Simulation summary

A nearest-neighbor N_O–B_Si pair in alpha-quartz silicon(IV) oxide (charge 0, spin 1, about C1 symmetry, nucleus: O with 1 B at 1.43 Å and 1 Si at 1.61 Å, 2.34 Å from the atom with the most spin) was studied in HSE06 (remark: the ground state is unsure; HSE06, which gave the structure, may spread the hole too far), where its principal ¹⁷O hyperfine value (smallest in size) equals -5.49 MHz, its principal ¹⁷O hyperfine value (middle in size) equals -6.70 MHz, its principal ¹⁷O hyperfine value (largest in size) equals -32.3 MHz and its core-polarization part of the isotropic ¹⁷O hyperfine coupling equals 7.47 MHz.

Within HSE06, the point defect Niᵢ in monoclinic hafnium(IV) oxide in P2₁/c (charge +3, spin 1/2, about C1 symmetry, nucleus: O with 1 Ni at 1.83 Å and 3 Hf at 2.18 to 2.22 Å, 1.83 Å from the atom with the most spin, the higher in isotropic coupling's size of 2 such) is found to have a principal ¹⁷O hyperfine value (smallest in size) of 1.80 MHz, a principal ¹⁷O hyperfine value (middle in size) of -6.85 MHz, a principal ¹⁷O hyperfine value (largest in size) of -8.39 MHz and a core-polarization part of the isotropic ¹⁷O hyperfine coupling of -3.65 MHz.